First-principles data

With DFT-HSE06, we obtain for orthorhombic TiMoSi (Ima2) a bulk modulus of 209 GPa. Calculations on Ga3AlN2P2 (Cmm2) with PET-OMAD-S (machine-learned potential) yield a bulk modulus of 117 GPa. With DFT-r2SCAN, we obtain for tetragonal Ga2SbBi (I-42d) a bulk modulus of 48 GPa. With MACE-MPA-0 (machine-learned potential), we obtain for tetragonal SrLa2AlC (P4/mmm) a bulk modulus of 50 GPa. With MACE-MPA-0 (machine-learned potential), we obtain for trigonal Ta2HfSi3C6 (P3m1) a bulk modulus of 171 GPa. With PET-MAD-S 1.6 (machine-learned potential), we obtain for orthorhombic BaSr3AsGe3 (Pmm2) a bulk modulus of 39 GPa. With PET-OMat-S (machine-learned potential), we obtain for W3NbC2N2 (Pmm2) a bulk modulus of 355 GPa. With PET-MAD-S 1.6 (machine-learned potential), we obtain for monoclinic Rb3Sc3TeSe5 (Cm) a bulk modulus of 40 GPa. With DFT-PBEsol, we obtain for Rb3KS2 (P-4m2) a bulk modulus of 18 GPa. With DFT (LDA), we obtain for cubic MgZr3C (Pm-3m) a bulk modulus of 133 GPa. With DFT-PBEsol, we obtain for rhombohedral KIrS2 (R3m) a bulk modulus of 77 GPa. With PET-MAD-S 1.6 (machine-learned potential), we obtain for orthorhombic RuMo2Al (Ama2) a bulk modulus of 203 GPa. With PET-MAD-S 1.6 (machine-learned potential), we obtain for orthorhombic InGaSSe (Pmn21) (remark: doubtful: it relaxed to a cell whose proportions differ from the given one's by over 8%) a bulk modulus of 23 GPa. With DFT-PBEsol, we obtain for tetragonal Y6Zn3HgIn2 (I4mm) a bulk modulus of 68 GPa. Calculations on BaNbRhAs2 (I-4m2) with DFT-PBEsol yield a bulk modulus of 77 GPa. Calculations on orthorhombic BaCaSiBi (Pmmm) with DFT-HSE06 yield a bulk modulus of 36 GPa. Calculations on hexagonal IrGa2 (P-62m) with PET-MAD-S 1.6 (machine-learned potential) yield a bulk modulus of 158 GPa. With PET-OMat-S (machine-learned potential), we obtain for monoclinic YScZn4 (C2/m) a bulk modulus of 66 GPa. Calculations on monoclinic Ga4SiGe3Te4 (Cm) with rVV10 yield a bulk modulus of 33 GPa. With SevenNet-0+D3(BJ) (machine-learned potential), we obtain for rhombohedral Li4BaSb2 (R-3m) a bulk modulus of 34 GPa. Calculations on hexagonal La2Ni2SiP (P-6m2) with DFT-PBEsol yield a bulk modulus of 109 GPa. Calculations on orthorhombic Sc2GaP (Cmcm) with DFT-HSE06 yield a bulk modulus of 89 GPa. Calculations on half-Heusler TiPtSn (F-43m) with DFT-r2SCAN yield a bulk modulus of 152 GPa. With MACE-MPA-0 (machine-learned potential), we obtain for rhombohedral Ti2V3Pd (R-3m) a bulk modulus of 167 GPa. Calculations on monoclinic Cd4Hg2S3Se3 (Cm) with DFT-PBEsol yield a bulk modulus of 56 GPa. Calculations on hexagonal Ti6HfAl (P-6m2) with DFT-HSE06 yield a bulk modulus of 121 GPa. With DFT-PBEsol, we obtain for trigonal NiPtPb2 (P-3m1) a bulk modulus of 109 GPa. With MACE-MPA-0 (machine-learned potential), we obtain for tetragonal NbPd2Al (P4/mmm) a bulk modulus of 169 GPa. Calculations on trigonal Bi2STeBr2 (P3m1) with rVV10 yield a bulk modulus of 26 GPa. Calculations on orthorhombic Hf8TeSeS2 (Imm2) with SevenNet-l3i5 (machine-learned potential) yield a bulk modulus of 110 GPa. With DFT-HSE06, we obtain for hexagonal Mo2Ru3Ni (P-6m2) a bulk modulus of 259 GPa. Calculations on cubic NiAlSb (F-43m) with DFT-PBEsol yield a bulk modulus of 114 GPa.